Calculated properties

* Mo₂C (010) on a TiO₂ (101) (I4₁/amd) substrate: r2SCAN+rVV10 shortest interfacial contact distance 1.99 Å, interface dipole -0.939 eV
* P63/mmc Ru(10-11) on I41/amd ScPO4(110): r2SCAN+rVV10 shortest interfacial contact distance 2.10 Å, interface dipole 0.220 eV
* P63/mcm Hf5Si3(10-10) on Fm-3m BaO(100): r2SCAN+rVV10 shortest interfacial contact distance 2.01 Å
* NiAl (111) on a La₄Ti₃O₁₂ (011̄2) substrate: r2SCAN+rVV10 shortest interfacial contact distance 1.81 Å, interface dipole 2.95 eV
* NbAu₂ (101̄0) on a CaO (100) substrate, coincidence cell 2: r2SCAN+rVV10 shortest interfacial contact distance 2.14 Å, interface dipole 2.99 eV
* NiGe (001) on a cubic ZrO₂ (110) substrate: r2SCAN+rVV10 shortest interfacial contact distance 1.89 Å, interface dipole 1.82 eV
* WN (101̄0) on a BaS (100) substrate: r2SCAN+rVV10 shortest interfacial contact distance 2.40 Å, interface dipole 1.88 eV
* Pa-3 PdAs2(100) on Pm-3m BaSnO3(100): r2SCAN+rVV10 shortest interfacial contact distance 1.84 Å, interface dipole 1.09 eV
* hexagonal Co (101̄1) on a MgWO₄ (010) substrate: r2SCAN+rVV10 shortest interfacial contact distance 1.99 Å, interface dipole 1.03 eV
* TaC (100) on a SnO₂ (100) substrate: r2SCAN+rVV10 shortest interfacial contact distance 2.08 Å, interface dipole -2.20 eV
* HgCdO₂ (111̄) on a trigonal SiO₂ (011̄1) substrate: r2SCAN+rVV10 shortest interfacial contact distance 1.65 Å
* NiSi (001) on a CaF₂ (111) substrate: r2SCAN+rVV10 shortest interfacial contact distance 1.78 Å, interface dipole 1.67 eV